Within PET-OMAD-S (machine-learned potential), cubic AgCuIrTi in F-43m, cubic (remark: doubtful: the cell is unstable against strain in DFT) is found to have an elastic tensor component C11 of 166.8 GPa, an elastic tensor component C12 of 193.2 GPa and an elastic tensor component C44 of 86.64 GPa.
Within SevenNet-0 (machine-learned potential), hexagonal AuPY in P-6m2, hexagonal is found to have an elastic tensor component C11 of 154.2 GPa, an elastic tensor component C12 of 163.2 GPa, an elastic tensor component C13 of 84.60 GPa, an elastic tensor component C33 of 140.8 GPa and an elastic tensor component C44 of 19.06 GPa.
tetragonal AsNb2 in I4/mmm, tetragonal was studied in HISS (remark: doubtful: the cell is unstable against strain in DFT), where its elastic tensor component C11 equals 184.1 GPa, its elastic tensor component C12 equals 237.3 GPa, its elastic tensor component C13 equals 144.9 GPa, its elastic tensor component C33 equals 398.1 GPa and its elastic tensor component C44 equals 73.41 GPa.
Within PET-MAD-S 1.6 (machine-learned potential), rhombohedral PbS4TeZn4 in R3m, rhombohedral is found to have an elastic tensor component C11 of 85.31 GPa, an elastic tensor component C12 of 40.34 GPa, an elastic tensor component C13 of 38.94 GPa, an elastic tensor component C33 of 97.93 GPa and an elastic tensor component C44 of -74.71 GPa.
rhombohedral At2CsKSe6 in R3, rhombohedral was studied in DFT-PBEsol, where its elastic tensor component C11 equals 11.21 GPa, its elastic tensor component C12 equals 10.89 GPa, its elastic tensor component C13 equals 4.16 GPa, its elastic tensor component C33 equals 6.47 GPa and its elastic tensor component C44 equals 1.78 GPa.
Within DFT-PBEsol, cubic AlGaRuZn in F-43m, cubic (remark: doubtful: the cell is unstable against strain in DFT) is found to have an elastic tensor component C11 of 104.9 GPa, an elastic tensor component C12 of 177.9 GPa and an elastic tensor component C44 of 65.21 GPa.
Within rVV10, tetragonal Br2Xe in I4/mmm, tetragonal is found to have an elastic tensor component C11 of 7.43 GPa, an elastic tensor component C12 of 9.94 GPa, an elastic tensor component C13 of -1.20 GPa, an elastic tensor component C33 of 45.54 GPa and an elastic tensor component C44 of 0.64 GPa.
AgCuSn2 in P4/mmm was studied in HSEsol, where its elastic tensor component C11 equals 115.6 GPa, its elastic tensor component C12 equals 60.12 GPa, its elastic tensor component C13 equals 61.32 GPa, its elastic tensor component C33 equals 113.1 GPa and its elastic tensor component C44 equals -7.59 GPa.
Na2ZnSnS4 in I-42m was studied in PET-OMAD-S+D3(BJ) (machine-learned potential), where its elastic tensor component C11 equals 46.86 GPa, its elastic tensor component C12 equals 46.76 GPa, its elastic tensor component C13 equals 33.93 GPa, its elastic tensor component C33 equals 77.38 GPa and its elastic tensor component C44 equals -3.54 GPa.
Within DFT-PBEsol, rhombohedral BaGa4O9Sr2 in R32, rhombohedral (remark: doubtful: the cell is unstable against strain in DFT) is found to have an elastic tensor component C11 of 207.7 GPa, an elastic tensor component C12 of 172.8 GPa, an elastic tensor component C13 of 51.39 GPa, an elastic tensor component C33 of 324.5 GPa and an elastic tensor component C44 of -646.6 GPa.
tetragonal Cu2Sn2Zr in I4/mmm, tetragonal was studied in MACE-MPA-0 (machine-learned potential), where its elastic tensor component C11 equals 78.35 GPa, its elastic tensor component C12 equals 114.2 GPa, its elastic tensor component C13 equals 89.35 GPa, its elastic tensor component C33 equals 127.2 GPa and its elastic tensor component C44 equals 9.71 GPa.
NaOsF6 in R-3m was studied in HSE12 (remark: doubtful: the cell is unstable against strain in DFT), where its elastic tensor component C11 equals -7.66 GPa, its elastic tensor component C12 equals 53.54 GPa, its elastic tensor component C13 equals 14.03 GPa, its elastic tensor component C33 equals 24.24 GPa and its elastic tensor component C44 equals 4.83 GPa.
Within DFT-PBEsol, tetragonal Al3Mo4Ti in I4/mmm, tetragonal (remark: doubtful: the cell is unstable against strain in DFT) is found to have an elastic tensor component C11 of 189.0 GPa, an elastic tensor component C12 of 266.4 GPa, an elastic tensor component C13 of 124.8 GPa, an elastic tensor component C33 of 296.2 GPa and an elastic tensor component C44 of 81.56 GPa.
Ba2SrRuSe6 in R-3 was studied in DFT-r2SCAN (remark: doubtful), where its elastic tensor component C11 equals 64.69 GPa, its elastic tensor component C12 equals 44.04 GPa, its elastic tensor component C13 equals 28.01 GPa, its elastic tensor component C33 equals 36.19 GPa and its elastic tensor component C44 equals 5.68 GPa.
Within DFT-PBEsol, rhombohedral F6PdSn in R-3, rhombohedral (remark: doubtful: the cell is unstable against strain in DFT) is found to have an elastic tensor component C11 of 10.64 GPa, an elastic tensor component C12 of 4.15 GPa, an elastic tensor component C13 of 10.41 GPa, an elastic tensor component C33 of 43.32 GPa and an elastic tensor component C44 of -6.44 GPa.
Within GFN1-xTB (tight binding), rhombohedral O3Ru2 in R-3c, rhombohedral (remark: doubtful: the cell is unstable against strain in DFT) is found to have an elastic tensor component C11 of 165.8 GPa, an elastic tensor component C12 of 149.1 GPa, an elastic tensor component C13 of 126.9 GPa, an elastic tensor component C33 of 188.7 GPa and an elastic tensor component C44 of 55.50 GPa.
Within MACE-MPA-0 (machine-learned potential), rhombohedral AlIn3Te6 in R3, rhombohedral is found to have an elastic tensor component C11 of 53.33 GPa, an elastic tensor component C12 of 48.45 GPa, an elastic tensor component C13 of 27.11 GPa, an elastic tensor component C33 of 51.18 GPa and an elastic tensor component C44 of -3.58 GPa.
cubic PtRhYZn in F-43m, cubic was studied in DFT-HSE06 (remark: doubtful: the cell is unstable against strain in DFT), where its elastic tensor component C11 equals 114.6 GPa, its elastic tensor component C12 equals 147.4 GPa and its elastic tensor component C44 equals 47.36 GPa.
rhombohedral Br2K4NNa in R-3m, rhombohedral was studied in MACE-MPA-0 (machine-learned potential) (remark: doubtful: it relaxed to a cell whose proportions differ from the given one's by over 8%), where its elastic tensor component C11 equals 7.18 GPa, its elastic tensor component C12 equals 10.48 GPa, its elastic tensor component C13 equals 9.32 GPa, its elastic tensor component C33 equals 15.08 GPa and its elastic tensor component C44 equals 10.02 GPa.
cubic InV3 in Pm-3n, cubic was studied in PET-OMAD-S (machine-learned potential), where its elastic tensor component C11 equals 163.2 GPa, its elastic tensor component C12 equals 150.4 GPa and its elastic tensor component C44 equals -2.84 GPa.
rhombohedral AlO3Sc in R-3c, rhombohedral was studied in MACE-MPA-0 (machine-learned potential) (remark: doubtful: the cell is unstable against strain in DFT), where its elastic tensor component C11 equals 177.7 GPa, its elastic tensor component C12 equals 391.8 GPa, its elastic tensor component C13 equals 87.89 GPa, its elastic tensor component C33 equals 287.6 GPa and its elastic tensor component C44 equals 82.80 GPa.
Within DFT (LDA), trigonal FMnTe in P3m1, trigonal (remark: not the ground state) is found to have an elastic tensor component C11 of 109.8 GPa, an elastic tensor component C12 of 70.14 GPa, an elastic tensor component C13 of 32.89 GPa, an elastic tensor component C33 of 46.31 GPa, an elastic tensor component C44 of 6.56 GPa and a Hill-averaged Poisson ratio of 0.388.
Within DFT (LDA), SnCd3Te4 in I-42m (remark: doubtful: the cell is unstable against strain in DFT) is found to have an elastic tensor component C11 of 47.78 GPa, an elastic tensor component C12 of 38.88 GPa, an elastic tensor component C13 of 38.10 GPa, an elastic tensor component C33 of 49.05 GPa and an elastic tensor component C44 of -15.06 GPa.
trigonal CsH6InRu in P312, trigonal was studied in DFT-PBEsol, where its elastic tensor component C11 equals 87.87 GPa, its elastic tensor component C12 equals 47.42 GPa, its elastic tensor component C13 equals 10.08 GPa, its elastic tensor component C33 equals 59.48 GPa and its elastic tensor component C44 equals -3.44 GPa.